Simulation summary

UScSi in P4/nmm | the Hubbard-I limit (on PBEsol, with multiplets scaled as the lanthanides' are) | Hubbard-I f-ion valence 3 | valence-band-to-f charge-transfer energy in the Hubbard-I approximation 2.7 eV
C15b LaMgNi4 | a calculation of the electrons' pair interaction (RPA screening on LDA's bands) | screened Coulomb interaction parameter μ 0.49
fourfold vacancy beside La in polar HfO2 at Δμ(O) = −2 eV | VASP (PBEsol, Makov-Payne) | thermal depth of the first trapped electron 1.50 eV | optical ionisation energy of the first captured electron 2.65 eV | effective electron correlation energy U 0.301 eV
Mo2C in Pbcn | DFT (r2SCAN) | density 9.09 g/cm3 | cohesive energy Ec 6.42 eV/atom | DOS at the Fermi level 0.515 per eV per atom [measured: density = 8.9 g/cm³ (α); Mo2C (β, hexagonal, P63/mmc): cohesive energy = 7.18 eV per atom (atomization energy from thermochemical data at 298 K)]
AlWN3 in Cc | hybrid DFT (HSE06) | computed VBM–CBM gap 2.9 eV
RbLi3ZnO3 in Cmme | DFT (r2SCAN) | density 3.85 g/cm3 | energy relative to the most stable decomposition products 37 meV per atom | cohesive energy Ec 3.69 eV/atom
Ho5Ir3 in P6_3/mcm | DFT (r2SCAN) | density 12.87 g/cm3 | energy relative to the most stable decomposition products 47 meV per atom | DOS at the Fermi level 0.54 per eV per atom
MoN on nitride planes Al·Al·Al·Al·Al·Ga·Ga·Ga on GaN at −2.4% strain, In in channel plane 4 | Our DFT code (PBE) (remark: planes in order from the GaN) | sheet carrier density 15.0 10¹²/cm² | mean value of the barrier height 1.54 eV | min. buckling of a nitride atomic layer 0.61 Å | depth of the confined electron gas 8.24 Å
DyNi2B2 in I4/mmm | DFT (r2SCAN) | density 8.63 g/cm3 | energy relative to the most stable decomposition products 114 meV per atom | DOS at the Fermi level 0.54 per eV per atom
(Mg, O)-codoped GaN (10^17.9 and 10^18.5 cm⁻³, respectively) grown at 900 °C with anion share 0.5 under a hydrogen partial pressure of 10^0 bar and post-annealed at 850 °C | VASP (PBEsol with hybrid band edges) (remark: hydrogen from H2 or its compound with the anion, whichever gives it the lower chemical potential) | acceptor energy level 0.529 eV
2-CH3-substituted Cd-based ZIF with Br at ring positions 4 and 5 | Our DFT code (PBE-D4) | index of refraction (n) 1.455 | static permittivity 2.49 | LCD 9.88 Å
Ba5Ta2O10 in Cm | DFT (r2SCAN) | volume 16 Å3/atom
Hf2Ga3Bi in Cmcm | DFT (r2SCAN) | density 10.92 g/cm3 | energy relative to the most stable decomposition products 66 meV per atom | cohesive energy Ec 4.32 eV/atom | DOS at the Fermi level 0.28 per eV per atom
spinel LiCrGeO4 in Imma | r2SCAN+U | volume 10 Å3/atom
Rb2HfO3 in Pnma | hybrid DFT (HSE06) | volume 20 Å3/atom
Cu3Br2Cl in C2/m | r2SCAN+rVV10 | computed VBM–CBM gap 1.4 eV
LaAg2Si2 in I4/mmm, (112) facet | DFT (PBE) | E_surf 1.0 J m⁻²
TmCuIn in P-62m | DFT (r2SCAN) | ΔHf -0.5 eV/atom
CsBaAu4 in P6/mmm, (0001) facet | DFT (r2SCAN) | workfunction 1.3 eV
HfBrCl in P-3m1 | r2SCAN with spin-orbit coupling | VBM spin splitting (r2SCAN) 0.000 meV | r2SCAN Rashba coefficient αR at the valence band maximum 0.00 eV Å | r²SCAN spin-splitting energy ΔE at the CBM 0.000 meV | Rashba parameter at the conduction band minimum (r2SCAN) 0.00 eV Å | valence-band-edge valley splitting calculated with r²SCAN 0.000 meV
Al(100) homoepitaxy at 150 K and a deposition rate of 0.1 ML/s | PBE hop and exchange barriers with kinetic Monte Carlo | atoms incorporated in the seed via site exchange 0.0 %
ZrBr in R-3m | r2SCAN+rVV10 | density 5.65 g/cm3 | energy relative to the most stable decomposition products -55 meV per atom | DOS at the Fermi level 0.16 per eV per atom
PrNiAs2 in I-4m2, (110) facet | RPBE | adsorption energy of atomic carbon at the GGA-RPBE level 3.46 eV | ΔE_CH3* (RPBE) 1.18 eV | RPBE adsorption energy of C relative to that of CH3 2.28 eV
rock-salt ZrSe in Fm-3m, (211) surface | DFT (r2SCAN) (remark: perhaps lowered by a distortion) | E_surf 0.2 J m⁻²
TlNi2Se2 in I4/mmm, (001) facet, no spin | DFT (PBE) | E_surf 0.1 J m⁻²
SnS doped to 10^18 cm⁻³ with sodium, grown at 500 °C in 10^−2.5 bar of hydrogen with the anion chemical potential a fraction 1 of the way from the anion-poor to the anion-rich limit, and subsequently annealed at 275 °C | VASP (PBEsol) (remark: hydrogen from H2 or its compound with the anion, whichever gives it the lower chemical potential) | log10 p (cm^-3) 19.70 | acceptor energy level 0.00140 eV | thermodynamic supersaturation -0.565 eV
InSb structure under an imposed strain of −1.5% | DFT (PBEsol) | formation energy relative to the binaries 0.0 meV per atom
Ti9Mo2Re6Cd2 in I4/mmm | r2SCAN+rVV10 | density 10.93 g/cm3 | cohesive energy Ec 5.92 eV/atom | DOS at the Fermi level 0.75 per eV per atom
AlN: AlN with 3 H added, in charge state +1, structure 4ab225 | Our DFT code (PBEsol) | relative energy (starting structure = 0) -0.75 eV
Re51Sn in P-6 | DFT (PBEsol) | volume 15 Å3/atom
Tl impurity in Cu at 500 °C and −0.5 GPa | Our DFT code (LDA) (remark: positive pressure is hydrostatic tension) | exchange barrier 0.317 eV | ΔV_rel(solute) 11.8 Å³ | hopping attempt frequency 2.20 THz | log10 solute diff. coeff. (cm2/s) -13.50
Na4Lu3ScO8 in C2 | DFT (r2SCAN) | density 6.59 g/cm3 | energy relative to the most stable decomposition products 13 meV per atom | cohesive energy Ec 5.82 eV/atom